α-cristobalite SiO2(101) with 4.9 single silanols per nm², band of the antisymmetric N-C stretch of CH3 bonded to N (mixed with the rock of CH3 bonded to N; the higher in wavenumber of 2 such; one mode per cell) at the reacting site after the step O-SiMe3* + ZrCp(NMe2)3 → O-Zr(C5H5)(NMe2)2* + SiMe3(NMe2) (earlier: SiMe3(NMe2) binds at O-H and loses NMe2 as HNMe2), 1.6 nm² cell / rev-vdW-DF2 (remark: not checked against measurements; the product may have lower forms) / out-of-plane IR intensity per cell: 10 km/mol
monoclinic HfO2(-111) hydroxylated to 2.3 bridged and 2.3 terminal OH groups/nm², C atom (bonded to O and Co; C-O 1.14 Å, C-Co 1.78 Å) of intact adsorbed Co(CO)3(NO), surface coverage 0.76 nm⁻² / r2SCAN on r2SCAN+rVV10 geometries (remark: a bond of the surface opens) / Bader effective charge of carbon in the ground state: 0.98 e